r²SCAN + a Boltzmann size-effect model run on rock-salt SnP (space group Fm-3m), averaged over orientations, single crystal with fully diffuse surfaces (remark: not checked against measurements; its bulk resistivity comes from a calculation that missed its lab check) finished: square-wire resistivity at 295 K (5 nm wide) = 28.5 μΩ cm, square-wire resistivity at 295 K (10 nm wide) = 18.5 μΩ cm, square-wire resistivity at 295 K (20 nm wide) = 13.5 μΩ cm, square-wire resistivity at 295 K (50 nm wide) = 10.7 μΩ cm
transition-state theory on r²SCAN+rVV10 with RPBE's prefactor run on isolated cobalt adatom at an A step on Co(0001) (remark: this method missed its lab check on barriers) finished: rate per path of hopping along the step's foot (25 °C) = 1e+09 s⁻¹, rate per path of hopping along the step's foot (100 °C) = 5.4e+09 s⁻¹, rate per path of hopping along the step's foot (250 °C) = 3.7e+10 s⁻¹, rate per path of hopping along the step's foot (400 °C) = 1.1e+11 s⁻¹
r²SCAN+rVV10 run on porous OSG (SiCOH) with CH3/Si = 2/3 (Si27C18O45H54 cell), one Xe atom, static geometry at the minimum-energy site of one simulation cell, centre 2.95 Å from the closest atom of the guest-free glass, closest contact Xe···H = 3.23 Å (remark: the glass is a bond-switching model) finished: Bader charge of Xe = 0.02 e, largest displacement of an atom of the glass = 0.40 Å, strain energy of the glass = 0.01 eV
r²SCAN+rVV10 run on GaN with 4.17% cation-site B doping in the layered-hexagonal (h-BN-type) phase, layers held planar, 0% biaxial strain relative to the wurtzite phase's (0001) plane, one Ga46B2N48 SQS cell (remark: not checked against measurements) finished: lattice constant a = 3.151 Å, lattice constant c = 5.149 Å
r²SCAN+rVV10 run on surface-fluorinated bixbyite Y2O3(111) (F coverage: 3.1 atoms/nm²), reaction Y(hfac)3* → Y vacancy + Y(hfac)3(g) at a top Y atom (originally bonded to 3 O and 3 F), 1.94 nm² supercell (remark: not checked against measurements; a state may be metastable) finished: desorption energy of the etch product = 6.33 eV
HSE06 on r²SCAN geometries run on underdense amorphous InGaZnO4 of density 5.53 g/cm³, O atom (bonded to 3 In and 1 Zn at 1.97 to 2.24 Å), defect-free, melt-quenched sample 7 (remark: such values missed their lab check; a learned potential made the glass) finished: quadrupole coupling C_Q of ¹⁷O = -2.45 MHz
LAK on r²SCAN geometries run on amorphous InZnO_x (In/Zn = 1/2), H atom (neighbours Zn at 1.69 Å (which has 4 O), Zn at 1.80 Å (4 O); nearest O at 2.32 and 2.52 Å) at interstitial H (charge 0; as H on metal; nearest metals Zn at 1.7 Å, Zn at 1.8 Å, Zn at 2.9 Å, In at 3.1 Å and Zn at 3.2 Å) (remark: a learned potential made the glass; this form is never the stable one in HSE06) finished: isotropic ¹H hyperfine coupling = 490 MHz, principal ¹H hyperfine value (smallest in size) = 489 MHz, principal ¹H hyperfine value (middle in size) = 490 MHz, principal ¹H hyperfine value (largest in size) = 492 MHz
HSE06 + Boltzmann transport with a constant mean free path run on HfSiSe (space group #129), structure optimized with r2SCAN (remark: the same calculation in r2SCAN missed its lab check; so anisotropic that a polycrystal's value can lie far from the mean) finished: ordinary weak-field Hall coefficient at 295 K (negative if electron-like) (field along a) = -28.2 ×10⁻¹⁰ m³/C, ordinary weak-field Hall coefficient at 295 K (negative if electron-like) (field along c) = 1.62 ×10⁻¹⁰ m³/C, ordinary weak-field Hall coefficient at 295 K (negative if electron-like) (averaged over directions) = -18.3 ×10⁻¹⁰ m³/C
DD-r²SCAN run on monoclinic HfO2 (space group #14), F_i defect, total spin moment of 2 μB in the +1 charge state and 1 μB in the 0 charge state, with a metastable structure in the +1 charge state (remark: the same atoms are lower as another defect; the host itself traps this carrier about as well) finished: transition level above valence band (+1/0) = 0.80 eV, transition level below conduction band (+1/0) = 5.78 eV
a collision-limit estimate on CCSD(T)//PBE0-D3(BJ) run on gas-phase reaction [ZnHBr]2 → 2 ZnHBr (remark: not checked against measurements) finished: log10 of an upper bound on the high-pressure rate constant in s⁻¹ (200 °C) = 8.1, log10 of an upper bound on the high-pressure rate constant in s⁻¹ (300 °C) = 9.6, log10 of an upper bound on the high-pressure rate constant in s⁻¹ (400 °C) = 10.6
scalar-relativistic Hartree-Fock run on isolated neutral F–Te atom pair, vs. Ecm, classical scattering on the repulsive part of V(r), lowest state found (remark: not checked against measurements) finished: momentum-transfer cross section (at 100 eV) = 3.29 Å², momentum-transfer cross section (at 300 eV) = 2.00 Å², momentum-transfer cross section (at 1000 eV) = 0.973 Å², momentum-transfer cross section (at 3000 eV) = 0.451 Å²
LAK on r²SCAN geometries run on amorphous In-Zn oxide (In:Zn = 1:5), O atom (bonded to 1 In and 3 Zn at 1.94 to 2.19 Å), defect-free, quenched sample 2 (remark: such values missed their lab check; a learned potential made the glass) finished: quadrupole coupling C_Q of ¹⁷O = -3.05 MHz
r²SCAN+rVV10 run on non-polar orthorhombic (Pbcn) Hf0.75Zr0.25O2 with uncompensated vacancies on 3.12% of the O sites, stress-free, one quasi-random Hf24Zr8O62 cell finished: effective coordination number of Hf = 5.7, mean bond length of Hf = 2.080 Å, effective coordination number of Zr = 5.3, mean bond length of Zr = 2.096 Å, effective coordination number of O = 2.9, mean bond length of O = 2.084 Å
r²SCAN+rVV10 run on one Rh atom on free-standing graphene with a six-atom hole (one ring) whose 6 rim atoms are replaced by N (remark: this method missed its lab check) finished: binding energy (at its deepest site, against the free atom, positive if bound) = 4.53 eV, energy relative to bulk Rh (at its deepest site) = 1.26 eV, energy relative to an adatom on the pristine sheet (at its deepest site) = -3.13 eV
ωB97X-D3(BJ) run on entrance-channel complex of the gas-phase C6H5NH2 + SiF(OSiH3)3 → HF + Si(OSiH3)3(NHC6H5) reaction, singlet; second reactant: a molecular model of a fluoride; surface modeled: silica finished: entropy at 298 K and 1 bar relative to the separated reactants = -180.6 J/(mol K), total Hirshfeld charge on the first reactant's atoms = 0.12 e
HSE06 hybrid DFT run on alpha-quartz SiO2, C_O-Ge_Si pair, charge 0, spin 1, about C1 symmetry, nucleus: Ge with 3 O at 1.73 to 1.74 Å and 1 C at 1.85 Å, part of the defect, 1.85 Å from the atom with the most spin (remark: the isotropic part lacks core polarization) finished: isotropic ⁷³Ge hyperfine coupling a = 14.3 MHz, axial ⁷³Ge hyperfine coupling b (A∥ = a + 2b) = 0.95 MHz
r2SCAN meta-GGA run on gallium-doped Hf0.5Zr0.5O2 in the polar Pca2_1 phase, Ga on 6.25% of cation sites with compensating V_O on 1.56% of O sites, stress-free, Hf15Zr15Ga2O63 SQS supercell, one configuration (remark: not checked against measurements) finished: Hill bulk modulus = 197 GPa, Hill shear modulus = 93 GPa
DFT-LDA run on anatase TiO2 with 1 Lu for Ti and 1 interstitial H in 8 formula units, lowest arrangement found, stress-free, space group Cm, the ideal anatase cell's axes a ≤ b (remark: the same calculation in r2SCAN+rVV10 missed its lab check) finished: soft-mode frequency along a = 150 cm-1, soft-mode frequency along b = 108 cm-1, soft-mode frequency along c = 367 cm-1, soft-mode share of the ionic permittivity along a = 0.14, soft-mode share of the ionic permittivity along b = 0.34, soft-mode share of the ionic permittivity along c = 0.51
transition-state theory on r²SCAN+rVV10 run on clean (110) facet of Mo, bis(ethylbenzene)molybdenum adsorbed on a full inhibitor layer of bis(dimethylamino)dimethylsilane (bound by SiMe2(NMe2)2 → SiC6H17N2* + ½ H2; 2.0 per nm²), surface cell area 1.54 nm² (remark: not checked against measurements; a structure isn't fully relaxed; with estimated vibrations) finished: Arrhenius activation energy of molecular desorption (250 °C) = 0.76 eV, log10 of the prefactor of molecular desorption in s⁻¹ (250 °C) = 18.4, log10 of the rate constant of molecular desorption in s⁻¹ (150 °C) = 9.4, log10 of the rate constant of molecular desorption in s⁻¹ (250 °C) = 11.1, log10 of the rate constant of molecular desorption in s⁻¹ (350 °C) = 12.3
HSE06 hybrid DFT run on zircon-type HfSiO4, V_Hf defect, μ_tot(q = -1) = 1 μB, μ_tot(q = -2) = 0 μB (remark: one charge is never the lowest (negative U)) finished: transition level above valence band (-1/-2) = 1.56 eV, transition level below conduction band (-1/-2) = 5.68 eV
PBEsol ΔSCF on r²SCAN+rVV10 geometries run on uncovered (111) face of copper, surface Cu atom (bonded to 9 Cu, and to F of the adsorbate; level with the adsorbate-free surface's top heavy atom; one of 4 alike) beside reacted F2 (split into 2 × F (on Cu)), adsorbate coverage of 1.14 per nm² (remark: its lab check passed, but had no case like this; other products may be lower) finished: core-level Cu 2p3/2 binding energy (from the Fermi level, calibrated to one measured line) = 932.35 eV, core-level Cu 2p3/2 binding-energy shift (relative to the substrate's own line) = -0.46 eV
ωB97M-V with measured sublimation enthalpies and rev-vdW-DF2's formation energy of the solid run on reaction Ti(CH3CH(CH3)O)4(g) + 2 SiH2Cl2(g) → TiSi2(s) + 4 CH3C(CH3)O(g) + 2 H2(g) + 4 HCl(g) (remark: this method missed its lab check) finished: reaction enthalpy at 298 K = 7.22 eV
r²SCAN+rVV10 run on otherwise hydrogen-covered silicon (001)-(2×1) surface with SB steps in the nonrebonded configuration, reaction AsH2C(CH3)3(g) → AsHC(CH3)3* + H* (dissociative adsorption) at two neighbouring atoms of a step's edge (bare Si and bare Si), 4.73 nm² supercell (remark: not checked against measurements) finished: adsorption energy before reaction (negative if bound) = -1.09 eV, reaction energy (from the separated reactants to the product) = -2.50 eV
HSE06 hybrid DFT run on tetragonal (P42/nmc) HfO2 with Mg on 6.25% of the cation sites and compensating vacancies on 3.12% of the O sites, stress-free, one quasi-random Hf30Mg2O62 cell (remark: not checked against measurements; the tetragonal cell is distorted, and is tetragonal only on average) finished: shortest edge of the pseudocubic cell = 5.074 Å, middle edge of the pseudocubic cell = 5.074 Å, longest edge of the pseudocubic cell = 5.150 Å
detailed balance with unit sticking on r²SCAN+rVV10//rev-vdW-DF2 run on Al(CH3)3/Al3Ta(110) (Al-terminated) (remark: the same calculation in rev-vdW-DF2 missed its lab check on binding energies; some starts fell apart, so it may be short-lived) finished: log10 of the desorption rate constant in s⁻¹ (200 °C) = 4.2, log10 of the desorption rate constant in s⁻¹ (300 °C) = 6.6, log10 of the desorption rate constant in s⁻¹ (400 °C) = 8.3
CCSD(T) with measured sublimation enthalpies and rev-vdW-DF2's formation energy of the solid run on reaction Ru(chd)(CO)3(g) + SiHCl3(g) → RuSi(s) + C6H6(g) + 3 CO(g) + 3 HCl(g), chd: 1,3-cyclohexadiene finished: reaction enthalpy at 298 K = 2.49 eV
PW6B95-D3(BJ)//ωB97X-D3(BJ) run on gas-phase formation of WO(C2H5)Cl3 and Al(C2H5)2Cl from WOCl4 and Al(C2H5)3 via ligand exchange (remark: not checked against measurements) finished: activation enthalpy at 298 K (from separated reactants, singlet path) = -31.1 kJ/mol
HSE06 (partly with r²SCAN force constants) + T-matrix and Boltzmann transport run on GaN (gallium nitride), Sr_Ga defect, defects of charge -1, no scattering by free electrons or holes, mean over crystal directions (remark: the same calculation in r2SCAN missed its lab check on dopants that give free carriers; the defect's scattering is probably a little low; from a small supercell, whose images affect the defect strongly) finished: threshold defect concentration (lowering the lattice thermal conductivity at 300 K by 10%) = 3.5e+18 cm⁻³, threshold defect concentration (lowering the lattice thermal conductivity at 300 K by 50%) = 6.4e+19 cm⁻³
rev-vdW-DF2//r²SCAN+rVV10 run on clean AlN(11-20), reaction Mg(C5H5)2(g) → MgC5H5* + C5H5* (dissociative adsorption; MgC5H5 goes to the N atom and C5H5 to the Al atom) at two top atoms that surface each other across a trough (bare Al and bare N), 1.07 nm² cell (remark: not checked against measurements; crowded by its periodic images) finished: adsorption energy before reaction (negative if bound) = -1.81 eV
ωB97X-D3(BJ) run on gaseous ZrCp(OH)3⁻, doublet, anion of: (cyclopentadienyl)trihydroxozirconium (remark: the ion is at best metastable) finished: smallest O-Zr-O angle = 81 degrees, largest O-Zr-O angle = 131 degrees
r²SCAN+rVV10 run on vacuum-separated ZrO2 (111) slab containing 5 cation planes and constructed from the non-centrosymmetric orthorhombic structure (space group Pca2_1), polarization along c, per 46 Å² cell: 2 H2O on each side, 1 H⁺ removed from the positive side and added to the negative side (remark: not checked against measurements) finished: mean bond length in cation layer 1 (counted from the polarization's positive face) = 2.167 Å, mean bond length in cation layer 2 (counted from the polarization's positive face) = 2.150 Å, mean bond length in cation layer 3 (counted from the polarization's positive face) = 2.148 Å, mean bond length in cation layer 4 (counted from the polarization's positive face) = 2.147 Å, mean bond length in cation layer 5 (counted from the polarization's positive face) = 2.143 Å
rev-vdW-DF2 run on reaction cod* + O* → cyclo[CH2CH2CHCHCH2CHCHCH]* + OH* on Rh(111), cod: 1,5-cyclooctadiene finished: C-H distance in the transition state (breaking bond) = 1.42 Å, H-O distance in the transition state (forming bond) = 1.44 Å, magnitude of the transition state's imaginary frequency (rigid slab) = 1391 cm-1, net Bader charge on the adsorbate in the transition state = -0.71 e, zero-point correction to the forward barrier = -0.16 eV